First-principles data

Calculations on rock-salt magnesium sulfide (biaxially strained by +2% in the (001) plane) with GGA-PBEsol yield a m_h* (harmonic average over directions) of 0.477 m₀, a strain-induced change in total energy of 6.782 meV atom⁻¹ and a ⟨σ_∥⟩ (tension positive) of 3.043 GPa.
With DFT-LDA, we obtain for cubic BaZrO3 in Pm-3m (remark: doubtful) a m_h* (harmonic average over directions) of 1.171 m₀.
With GGA-PBEsol, we obtain for La₂PbS₄ in I-42d (biaxially strained by -0.8% in the (110) plane) (remark: doubtful) a m_h* (harmonic average over directions) of 0.834 m₀.
Calculations on Y₂AlInN₄ in Cm with GGA-PBE (remark: doubtful) yield a m_h* (harmonic average over directions) of 0.612 m₀.
Calculations on RbAlO₂ (rubidium aluminate) in Fd-3m (biaxially strained by +1.5% in the (110) plane) with DFT-LDA (remark: doubtful) yield a m_h* (harmonic average over directions) of 1.438 m₀.
With WC, we obtain for CuSbOSe in R3m a m_h* (harmonic average over directions) of 0.483 m₀.
With r2SCAN+rVV10, we obtain for InScO₃ in P6₃/mmc (remark: doubtful) a m_h* (harmonic average over directions) of 0.752 m₀.
With WC, we obtain for MgO in Fm-3m a m_h* (harmonic average over directions) of 0.857 m₀.
With r²SCAN, we obtain for a nanosheet of ScGeBiSe₄ a m_h* (harmonic average over directions) of 0.443 m₀.
With r²SCAN, we obtain for KScZr₂O₆ in Amm2 a m_h* (harmonic average over directions) of 1.804 m₀.
Calculations on La4HfTi3O14 in R-3m (-1.2% biaxial strain in the (0001) plane) with GGA-PBE yield a m_h* (harmonic average over directions) of 0.674 m₀, a strain-induced change in total energy of 4.098 meV atom⁻¹ and a ⟨σ_∥⟩ (tension positive) of -3.940 GPa.
Calculations on Lu₂GaAlO₆ in R3 with GGA-PBE yield a m_h* (harmonic average over directions) of 1.877 m₀.
Calculations on TlPbBr₃ in Pm-3m (keeping the KPbBr₃ lattice) with GGA-PBEsol yield a m_h* (harmonic average over directions) of 0.134 m₀, a shear modulus (VRH average) of 6.46 GPa, an E_Hill of 17.54 GPa, a single-crystal elastic constant C11 of 51.03 GPa and a single-crystal elastic constant C12 of 5.27 GPa.
Calculations on BaSrZr₂O₆ in Pmm2 (biaxially strained by +1.5% in the (001) plane) with r²SCAN (remark: doubtful) yield a m_h* (harmonic average over directions) of 1.317 m₀.
Calculations on a sheet of InGa5Te6 (-2.4% biaxial strain in its plane) with r²SCAN yield a m_h* (harmonic average over directions) of 0.382 m₀, a strain-induced change in total energy of 9.585 meV atom⁻¹ and a mean normal membrane stress (tension positive) of -1.549 N/m.
Calculations on InGaS₂ in P-6m2 with PBE+D3(BJ) yield a m_h* (harmonic average over directions) of 0.358 m₀, a shear modulus (VRH average) of 18.94 GPa, an E_Hill of 47.48 GPa, a single-crystal elastic constant C11 of 89.64 GPa and a single-crystal elastic constant C12 of 26.90 GPa.
With GGA-PBEsol, we obtain for YNbO₄ (yttrium niobate) in P-4m2 (under an applied pressure of 6 GPa) a m_h* (harmonic average over directions) of 1.309 m₀.
Calculations on ScSi₂NbO₈ in I-4m2 (biaxially strained by -2.4% in the (110) plane) with LAK yield a m_h* (harmonic average over directions) of 2.419 m₀, a strain-induced change in total energy of 14.51 meV atom⁻¹ and a ⟨σ_∥⟩ (tension positive) of -9.023 GPa.
With LAK, we obtain for GaNbC₂ in P6₃mc a m_h* (harmonic average over directions) of 0.752 m₀.
Calculations on Sb₂GaP₂As in Cm with GGA-PBE (remark: doubtful: the gap is so narrow that the bands may be inverted) yield a m_h* (harmonic average over directions) of 0.339 m₀.
With BLYP, we obtain for Ba₂PbZr₃O₉ in P4/mmm (under an applied pressure of 5 GPa) (remark: doubtful) a m_h* (harmonic average over directions) of 1.648 m₀.
With GGA-PBE, we obtain for HfTiO4 in P-4m2 (at 3 GPa) (remark: doubtful) a m_h* (harmonic average over directions) of 1.200 m₀.
Calculations on TiSiO4 in C2221 (on the lattice of GeSiO4) with GGA-PBEsol yield a m_h* (harmonic average over directions) of 2.829 m₀.
Calculations on Rb4TiPtBr12 in P-3m1 (-0.8% biaxial strain in the (0001) plane) with GGA-PBEsol (remark: doubtful) yield a m_h* (harmonic average over directions) of 1.213 m₀.
With GGA-PBE, we obtain for fluorite magnesium fluoride in Fm-3m a m_h* (harmonic average over directions) of 2.024 m₀.
Calculations on a sheet of CdSeMoO6 (+3% biaxial strain in its plane) with WC yield a m_h* (harmonic average over directions) of 2.018 m₀, a strain-induced change in total energy of 10.28 meV atom⁻¹ and a mean normal membrane stress (tension positive) of 3.403 N/m.
Calculations on ZrTi₃O₈ in C222 with r²SCAN (remark: doubtful) yield a m_h* (harmonic average over directions) of 2.578 m₀.
Calculations on Li₄TeO₅ in P-1 (biaxially strained by -1.5% in the (010) plane) with GGA-PBE yield a m_h* (harmonic average over directions) of 2.210 m₀.
Calculations on montroydite (HgO) in Pnma (+2.25% shear strain between [001] and [100]) with PBEsol+D3(BJ) yield a m_h* (harmonic average over directions) of 1.240 m₀.
With GGA-PBEsol, we obtain for Si₃P₄ in P31c a m_h* (harmonic average over directions) of 1.408 m₀, a shear modulus (VRH average) of 34.10 GPa, an E_Hill of 87.04 GPa, a single-crystal elastic constant C11 of 116.3 GPa and a single-crystal elastic constant C12 of 44.91 GPa.
With GGA-PBEsol, we obtain for SiGe in P2₁/m (biaxially strained by +1% in the (001) plane) a m_h* (harmonic average over directions) of 0.140 m₀, a strain-induced change in total energy of 2.425 meV atom⁻¹ and a ⟨σ_∥⟩ (tension positive) of 1.802 GPa.
With SCAN, we obtain for KLiNb₂O₆ in R3m (+1.6% biaxial strain parallel to (0001), zero out-of-plane strain) (remark: doubtful) a m_h* (harmonic average over directions) of 2.159 m₀.